With r2SCAN+D3(BJ), we obtain for a sheet of ordered MoS0.25Se1.75 (space group Cm, no. 8) (2 layers) a cleavage energy Ecl of 0.45 J/m^2.
With rev-vdW-DF2, we obtain for a sheet of GeSb2Se2Te2 (space group R3m, no. 160) (1 layer) (remark: doubtful) a cleavage energy Ecl of 0.38 J/m^2.
With PET-OMat-S+D3(BJ) (machine-learned potential), we obtain for a sheet of Sb3GaSeS3Te2 (space group Cm, no. 8) (1 layer) a cleavage energy Ecl of 0.38 J/m^2.
Calculations on a sheet of MnPSe3 (space group R-3, no. 148) (2 layers) with DFT (LDA) (remark: not the ground state) yield a cleavage energy Ecl of 0.19 J/m^2.
Calculations on a sheet of InSbTe3 (space group R3m) (3 layers) with PBE+D3(BJ) yield a cleavage energy Ecl of 0.49 J/m^2.
Calculations on a sheet of InSbSe3 (space group R3m, no. 160) (1 layer) with LDA (VWN) (remark: doubtful: it includes the strain energy of another functional's geometry) yield a cleavage energy Ecl of 0.25 J/m^2.
Calculations on a sheet of TaSnSe2S2 (space group Pm, no. 6) (1 layer) with PBE+D3(BJ) yield a cleavage energy Ecl of 0.39 J/m^2.
With PBE+D3(BJ), we obtain for a sheet of WS2 (space group P63/mmc, no. 194) (3 layers) a cleavage energy Ecl of 0.59 J/m^2.
Calculations on a sheet of C (space group R-3m, no. 166) (5 layers) with rev-vdW-DF2 yield a cleavage energy Ecl of 0.34 J/m^2.
Calculations on a sheet of Fe2PCl (space group P4mm, no. 99) (2 layers) with rev-vdW-DF2 yield a cleavage energy Ecl of 0.44 J/m^2.
With PET-OMAD-S+D3(BJ) (machine-learned potential), we obtain for a sheet of PtS2 (space group P-3m1, no. 164) (3 layers) a cleavage energy Ecl of 0.99 J/m^2.
With PBE+D3(BJ), we obtain for a sheet of NbWMo2S8 (space group Pm, no. 6) (2 layers) a cleavage energy Ecl of 0.61 J/m^2.